{"formula": "bond scission Si3H8* → SiH3SiH2SiH2* + H* on Ru/Si-terminated CsCl-structure RuSi(110) bearing 6.2 coadsorbed CO per nm²", "case": "0.97 nm² surface supercell", "xc": "optB88-vdW//rev-vdW-DF2", "remark": "the same calculation in rev-vdW-DF2 missed its lab check on clean surfaces' barriers; it may split as it lands", "ETS − EIS, with the adsorbed reactant as initial state [eV]": 0.59}
{"formula": "reaction Ir(Me-amd)(CO)2* → Ir(CO)2* + Me-amd* on Ir(111) precovered with 7.4 O per nm²", "case": "1.61 nm² cell, Me-amd: N,N'-dimethylacetamidinate", "xc": "RPBE//rev-vdW-DF2", "remark": "DFT didn't follow the whole path", "energy of the activated complex relative to the reactant in the gas phase [eV]": 1.30}
{"formula": "Ga on Si's site near the interface of Si3N4 on the polar faces of Al0.25Ga0.75N", "case": "1.7 Å into the amorphous Si3N4 from interface 1, the metal face, (0001), of Al0.25Ga0.75N against Si3N4, at a site bonded to 4 N", "xc": "HSE06", "remark": "one site in one model; this method missed its lab check", "E(0/-1) − EV, with EV of Al0.25Ga0.75N [eV]": 1.01, "thermodynamic transition level (0/-1), energy below the conduction band edge of Al0.25Ga0.75N [eV]": 2.71, "0/-1 trap level above the valence band edge of amorphous Si3N4 [eV]": 0.34, "(0/-1) charge transition level below the CBM of amorphous Si3N4 [eV]": 4.10}
{"formula": "amorphous form of ZrF4", "case": "reaction Zr* + 4 F* + 4 Zn(C2H5)2(g) → Zr vacancy + Zr(C2H5)4(g) + 4 ZnF(C2H5)(g) at a top Zr atom (originally bonded to 6 F), surface unit cell of 1.39 nm²", "xc": "HSE06-D3(BJ)//r2SCAN+rVV10", "remark": "r2SCAN+rVV10 missed its lab check on which materials etch; one site of one small amorphous model", "ΔE_rxn per atom removed (overall reaction) [eV]": 7.71}